Simulation summary

r2SCAN+rVV10 predicts that a C atom (in C4H12NO3Si; bonded to 3 H and Si; one of 2 alike) of the adsorbed product of the step O-SiMe2(NMe2)* + O3 → O-SiMe2(NMeCH2-OOOH)* (earlier: SiMe2(NMe2)2 binds at O-H and loses NMe2 as HNMe2) on (101) surface of α-cristobalite SiO2 with a single-silanol density of 4.9 nm⁻² (adsorbed at a surface density of 0.61 × 10¹⁴ per cm²) (remark: the product may have lower forms) has a bond length C-H of 1.09 Å, a bond length C-Si of 1.85 Å and a height above the adsorbate-free surface's top heavy atom of 1.8 Å.